DFT results

monoclinic HfO2 (space group P21/c), interstitial Rh, net spin 1 μB at charge 0 and 0 μB at charge -1 | DFT-HSE06 (remark: one charge is never the lowest (negative U); one vibration describes it poorly; the host also self-traps holes; such values missed their lab check) | full width at half maximum of the emission band at 0 K for hole capture at charge -1 0.39 eV
amorphous InGaO_x (In/Ga = 1/2), In atom (neighbours O at 2.11, 2.16, 2.18, 2.20, 2.24 and 2.28 Å; nearest metal Ga at 2.95 Å; 4.35 Å from the defect) at an O vacancy (charge +1; the missing O was bonded to 3 Ga; nearest metals Ga at 1.8 Å, Ga at 2.3 Å, Ga at 2.7 Å, Ga at 2.9 Å and Ga at 3.0 Å) | DFT-r2SCAN (remark: not checked against measurements; a learned potential made the glass; it may ionize in a larger cell; this method's Ga and In couplings were 30 to 70% too small in two measured radicals; the isotropic part lacks core polarization; this form is never the stable one in HSE06) | A_iso(¹¹⁵In) 91.4 MHz | ¹¹⁵In HFCC (smallest-magnitude principal component) 91.0 MHz | ¹¹⁵In A-tensor principal value (middle by absolute value) 91.1 MHz | ¹¹⁵In hyperfine coupling tensor principal component (largest in magnitude) 92.0 MHz
gas-phase reaction RhF₆ + HI → RhF₅I + HF | ωB97X-D3(BJ) | transition-state entropy at 298 K and 1 bar (relative to the separated reactants, quartet path, step 2 of 2) -106.2 J/(mol K) | zero-point contribution to the transition-state enthalpy (relative to the separated reactants, quartet path, step 2 of 2) 10.2 kJ/mol
a-InGaZnO₄ cooled at a rate of 270 × 10¹² K/s, O atom (bonded to 1 Ga and 2 Zn; to 1 Ga and 3 Zn without the defect; 2.23 Å from the defect) at interstitial H (charge +1; as a hydroxyl; nearest metals Ga at 2.4 Å, Zn at 2.5 Å, Zn at 2.6 Å, In at 2.9 Å and Zn at 2.9 Å) | HSE06 on r2SCAN geometries (remark: such values missed their lab check; a learned potential made the glass; includes a lasting rearrangement of the glass) | C_Q(¹⁷O) 4.39 MHz